1. indium silicon germanium hafnium oxide glass (In0.73Si0.12Ge0.1Hf0.05O1.635): r2SCAN with HSE06's shift (remark: a learned potential made the glass) refractive index at 633 nm 1.995
2. silicon aluminum oxide glass (Al/(Si+Al) = 0.47): r²SCAN (remark: a learned potential made the glass) static dielectric constant 5.47
3. aluminum strontium silicon lanthanum oxide glass (Al0.55Sr0.21Si0.15La0.09O1.47): r²SCAN (remark: a learned potential made the glass) formation energy -3.219 eV/atom
4. SiAlLaON glass (27.3 at.% Si, 9.3 at.% Al, 2.3 at.% La, 39.1 at.% O and 22 at.% N): r²SCAN (remark: a learned potential made the glass) formation energy -2.277 eV/atom
5. non-crystalline Fe-Co-B-Si (16 at.% Co, 12 at.% B and 6 at.% Si, balance Fe): r²SCAN (remark: a learned potential made the glass) density 7.450 g/cm³, mean coordination 12.4, mean bond length 2.504 Å, formation energy 0.00195 eV/atom
6. amorphous Ge34As15Se51: r2SCAN with HSE06's shift (remark: a learned potential made the glass) refractive index at 1550 nm 3.008
7. AlSiLaHfON glass (18.4 at.% Al, 14.2 at.% Si, 6.3 at.% La, 2.9 at.% Hf, 31.4 at.% O and 26.7 at.% N): r²SCAN (remark: a learned potential made the glass) static dielectric constant 12.5
8. lanthanum silicon titanium zirconium oxide glass (La0.41Si0.25Ti0.25Zr0.09O1.795): r2SCAN with HSE06's shift (remark: a learned potential made the glass) calculated Tauc gap 4.76 eV, refractive index at 633 nm 2.000
9. silicon aluminum lanthanum oxide glass (Si0.55Al0.28La0.17O1.775): a learned potential density 3.122 g/cm³, number density 69.59 atoms/nm³, mean coordination of the cations 4.552
10. hafnium yttrium silicon oxide glass (Hf0.5Y0.26Si0.24O1.87): r²SCAN (remark: a learned potential made the glass) static dielectric constant 15.0
11. Nb-La-O glass (cation ratio Nb:La = 80:20): r2SCAN+rVV10 (remark: a learned potential made the glass) mean coordination of the cations 5.96, mean bond length 2.104 Å, formation energy -3.05 eV/atom
12. amorphous Zr88Ti12 oxide: r²SCAN (remark: a learned potential made the glass) static dielectric constant 24.3
13. amorphous Si64B24Al7Mg5 oxide: r2SCAN+rVV10 (remark: a learned potential made the glass) density 2.168 g/cm³, Young's modulus 53.0 GPa, mean coordination of the cations 3.79, mean bond length 1.610 Å, formation energy -2.87 eV/atom
14. zinc gallium oxide glass (Zn0.71Ga0.29O1.145): r²SCAN (remark: a learned potential made the glass) static dielectric constant 12.2
15. lanthanum silicon titanium oxide glass (La0.48Si0.47Ti0.05O1.76): r²SCAN (remark: a learned potential made the glass) formation energy -3.36 eV/atom
16. SiBON glass (30.2 at.% Si, 8.5 at.% B, 37.4 at.% O and 23.9 at.% N): r2SCAN+rVV10 (remark: a learned potential made the glass) density 2.431 g/cm³, Young's modulus 115 GPa, mean coordination of the cations 3.76, mean bond length 1.630 Å, formation energy -2.06 eV/atom
17. amorphous Ga28Ge14Te58: r2SCAN with HSE06's shift (remark: a learned potential made the glass; this method failed a lab check: Tauc gap, between like materials) calculated Tauc gap 0.892 eV
18. IGTO glass (In:Sn:Ga = 45:34:21): r2SCAN+rVV10 (remark: a learned potential made the glass) density 6.506 g/cm³, Young's modulus 116 GPa, mean coordination of the cations 5.53, mean bond length 2.078 Å, formation energy -1.82 eV/atom
19. HfZrAlON glass (20.4 at.% Hf, 11.5 at.% Zr, 5.2 at.% Al, 45.3 at.% O and 17.6 at.% N): r²SCAN (remark: a learned potential made the glass) static dielectric constant 22.8
20. AlBSiON glass (16.9 at.% Al, 16.5 at.% B, 10 at.% Si, 30 at.% O and 26.6 at.% N): r2SCAN with HSE06's shift (remark: a learned potential made the glass) calculated Tauc gap 5.14 eV, refractive index at 633 nm 1.769
21. non-crystalline Co-Zr (13 at.% Zr, balance Co): r²SCAN (remark: a learned potential made the glass) density 8.505 g/cm³, mean coordination 12.5, mean bond length 2.595 Å, formation energy -0.00481 eV/atom
22. HfAlON glass (20.5 at.% Hf, 18.2 at.% Al, 47.2 at.% O and 14.1 at.% N): r²SCAN (remark: a learned potential made the glass) static dielectric constant 16.5
23. aluminum yttrium silicon oxide glass (Al0.63Y0.28Si0.09O1.545): r²SCAN (remark: a learned potential made the glass) static dielectric constant 10.1
24. amorphous As27Ge14Te48.4Se10.6: a learned potential density 5.073 g/cm³, number density 30.40 atoms/nm³, mean coordination 2.62
25. ZrHfBaON glass (21.3 at.% Zr, 15 at.% Hf, 3.2 at.% Ba, 30.3 at.% O and 30.3 at.% N): r2SCAN with HSE06's shift (remark: a learned potential made the glass) calculated Tauc gap 3.08 eV, refractive index at 633 nm 2.520
26. amorphous C66Si34 at 2.610 g/cm³: r2SCAN+rVV10 (remark: a learned potential made the glass) Young's modulus 245 GPa, mean coordination 3.63, mean bond length 1.796 Å, formation energy 0.440 eV/atom, pressure -1.1 GPa
27. Ge-Sb-Te glass (33 at.% Sb and 33 at.% Te, balance Ge): r2SCAN with HSE06's shift (remark: a learned potential made the glass) refractive index at 1550 nm 5.161
28. Te-Ge-As glass (40 at.% Ge and 6 at.% As, balance Te): r2SCAN with HSE06's shift (remark: a learned potential made the glass) refractive index at 1550 nm 4.648
29. SiAlON glass (36.3 at.% Si, 3.6 at.% Al, 24 at.% O and 36 at.% N): r2SCAN with HSE06's shift (remark: a learned potential made the glass) calculated Tauc gap 5.08 eV, refractive index at 633 nm 1.851
30. hafnium aluminum zirconium oxide glass (Hf0.71Al0.19Zr0.1O1.905): r2SCAN+rVV10 (remark: a learned potential made the glass) density 8.081 g/cm³, Young's modulus 150 GPa, mean coordination of the cations 6.13, mean bond length 2.066 Å, formation energy -3.63 eV/atom
31. zinc gallium indium aluminum oxide glass (Zn0.33Ga0.3In0.23Al0.14O1.335): r2SCAN+rVV10 (remark: a learned potential made the glass) density 5.357 g/cm³, Young's modulus 98.4 GPa, mean coordination of the cations 4.52, mean bond length 1.973 Å, formation energy -2.00 eV/atom
32. tin zinc magnesium oxide glass (Sn0.41Zn0.36Mg0.23O1.41): r2SCAN with HSE06's shift (remark: a learned potential made the glass) refractive index at 633 nm 1.990